{"compound": "francium potassium chloride (FrKCl2)", "space_group": "R-3m, #166", "system": "(11-20) facet, slab thickness = 7.0 Å", "method": "HSE06", "ionization potential (IP) [eV]": 6.20}
{"compound": "zirconium titanium tin sulfide (ZrTiSnS6)", "space_group": "R3, #146", "system": "nanosheet, 1L", "method": "LDA", "remark": "doubtful", "ionization potential (IP) [eV]": 6.71}
{"compound": "HfZrS2Se2", "space_group": "Pm, #6", "system": "nanosheet, 1L", "method": "optB88-vdW", "remark": "doubtful", "ionization potential (IP) [eV]": 6.18}
{"compound": "indium aluminum sulfide (InAlS2)", "space_group": "C2/m, #12", "system": "(110) facet, slab thickness = 5.1 Å", "method": "HSE06", "ionization potential (IP) [eV]": 5.83}